compound & symmetry & functional & remark & elastic Debye temperature θ$_D$ [K] \\
\hline
TiSn$_3$O$_8$ & C222, #21 & GGA-PBE & - & 420.3 \\
In2AlN3 & Cmc21 & MACE-MPA-0 (machine-learned potential) & - & 454.5 \\
L12 PtAu$_3$ & - & EAM (force field) & - & 94.43 \\
InAlAsSb & Pm, #6 & GGA-PBE & - & 250.2 \\
In$_2$Ga$_2$P$_3$As & Amm2, #38 & PET-OMat-S (machine-learned potential) & - & 316.1 \\
TaAsO5 & C2/c & MACE-MPA-0 (machine-learned potential) & doubtful: it relaxed to a cell whose proportions differ from the given one's by over 8% & 344.0 \\
NaLi$_3$Ga$_4$S$_8$ & P$\bar{4}$, #81 & PET-MAD-S 1.6 (machine-learned potential) & - & 312.1 \\
TiCrC2 & R-3m & GGA-PBE & doubtful & 932.8 \\
SnGe2SeTe2 & P3m1 & GGA-PBE & - & 210.0 \\
ordered Al$_{0.5}$In$_{0.5}$Sb & P$\bar{4}$m2, #115 & PET-OMAD-S+D3(BJ) (machine-learned potential) & - & 225.3 \\
Ba$_2$ZrTiO$_6$ & Fm$\bar{3}$m, #225 & GGA-PBE & - & 550.8 \\
Sc$_2$AlRu & P4/mmm, #123 & GGA-PBEsol & - & 440.0 \\
LiAgBi$_2$I$_8$ & C2/m, #12 & PET-MAD-S 1.6+D3(BJ) (machine-learned potential) & - & 114.0 \\
ordered CdSe$_{0.5}$S$_{0.5}$ & P$\bar{4}$m2, #115 & GGA-PBEsol & - & 198.2 \\
ordered AlAs$_{0.5}$Sb$_{0.5}$ & Pmm2, #25 & PET-OMat-S (machine-learned potential) & - & 323.3 \\
ordered Cd$_{0.75}$Hg$_{0.25}$Se$_{0.125}$S$_{0.125}$Te$_{0.75}$ & R3m & PET-MAD-S 1.6 (machine-learned potential) & - & 153.1 \\
LaSc2GaO6 & R3 & GGA-PBEsol & - & 520.5 \\
ordered ZnSe$_{0.5}$Te$_{0.5}$ & P2, #3 & GGA-PBEsol & - & 260.3 \\
L12 Pd$_3$Pt & - & GGA-PBE & - & 260.2 \\
ordered Mg$_{0.8}$Zn$_{0.2}$O & Immm, #71 & GGA-PBE & - & 774.0 \\
Na$_2$BaCdSb$_2$ & Pmc2$_1$, #26 & SevenNet-l3i5 (machine-learned potential) & - & 131.2 \\
Al3GaN4 & Pm & PET-MAD-S 1.6 (machine-learned potential) & - & 827.3 \\
Mo$_2$ZrTiO$_8$ & C222, #21 & PET-OMat-S (machine-learned potential) & - & 414.9 \\
HfSnS$_4$ & Imma, #74 & GGA-PBEsol & - & 264.9 \\
ordered Hf$_{0.75}$Zr$_{0.25}$N & C2/m, #12 & GGA-PBEsol & - & 540.0 \\
Na$_4$HF$_3$ & Pm$\bar{3}$m, #221 & r²SCAN+D3(BJ) & - & 514.8 \\
CdHg3Te4 & P-43m & PET-OMAD-S (machine-learned potential) & - & 118.7 \\
In$_5$P$_2$AsSb$_2$ & Cm, #8 & PET-OMat-S (machine-learned potential) & - & 231.7 \\
Hf$_2$CN & P4/mmm, #123 & PET-MAD-S 1.6 (machine-learned potential) & - & 510.0 \\
ordered Ba$_{0.5}$Sr$_{0.5}$HfO$_3$ & Cmmm & GGA-PBE & - & 473.2 \\
AlIn$_2$GaO$_6$ & R3, #146 & MACE-MPA-0+D3(BJ) (machine-learned potential) & - & 541.9 \\
ordered Ge$_{0.375}$Si$_{0.625}$ & Amm2, #38 & PET-OMat-S (machine-learned potential) & - & 468.9 \\